{"compound": "an O vacancy with added 2 H near the interface of amorphous Al2O3 on amorphous InGaZn4O7", "system": "0.2 Å into the amorphous Al2O3 from interface 1", "method": "DFT-r2SCAN", "remark": "one site in one model; a metastable level in HSE06; the same calculation in HSE06 missed its lab check", "+1/0 trap level above the valence band edge of amorphous InGaZn4O7 [eV]": 0.12}
{"compound": "interstitial H near the interface of amorphous HfO2 on amorphous InGaZn4O7", "system": "4.7 Å into the amorphous HfO2 from interface 1, bonded to 1 O at charge +1, bonded to 3 Hf at charge -1", "method": "DFT-HSE06", "remark": "one site in one model; a metastable level; this method missed its lab check", "0/-1 trap level above the valence band edge of amorphous InGaZn4O7 [eV]": 1.25, "separation between the amorphous InGaZn4O7 conduction-band edge and the 0/-1 trap level, EC − Et [eV]": 1.23, "0/-1 trap level above the valence band edge of amorphous HfO2 [eV]": 1.09, "separation between the amorphous HfO2 conduction-band edge and the 0/-1 trap level, EC − Et [eV]": 4.47}